Simulation summary

1. Ag3PS4 (silver tetrathiophosphate) (space group I-42m): r²SCAN+rVV10 net spin moment 0.0 Bohr magnetons per atom
2. Mg2In (space group P-62m), (0001) face: r²SCAN surface energy γ 0.7 J/m2
3. BiRhO3 (space group Pnma): r²SCAN with the gap of HSE06, with independent particles optical constant k of the film at 193 nm 1.72, n_film(193 nm) 2.51
4. ScTiN2 (space group R-3m): r²SCAN E_f -2.1 eV atom⁻¹
5. MgCd3Te8 (space group R-3), temperature: 900, bands: hse06, carriers: electrons, doping: 19: strained cells' levels (r²SCAN, without spin-orbit coupling) conduction-band deformation potential 1.3 eV
6. DyGaAl (space group P63/mmc): r²SCAN E_f -0.7 eV atom⁻¹
7. BePO2N (space group Cm): r²SCAN calculated density 2.82 g/cm3, decomposition energy (negative if stable) 44 meV atom⁻¹, cohesive energy E_c 5.56 eV atom⁻¹
8. PN2H (space group P212121): r²SCAN+rVV10 bulk elastic modulus 70 GPa